First-principles data

According to DFT-r2SCAN, orthorhombic iridium monosilicide (Pnma) (isostructural with MnP, axes chosen so that b < a < c, pulled parallel to [100], only the axial stress nonzero) has a distance between the Ir-Ir neighbours that the load stretches most (at 5.6% tensile strain) of 2.982 Å, a distance between the Ir-Ir neighbours that the load stretches most (at 6.2% tensile strain) of 3.001 Å and a distance between the Ir-Ir neighbours that the load stretches most (at 7.5% tensile strain) of 3.040 Å.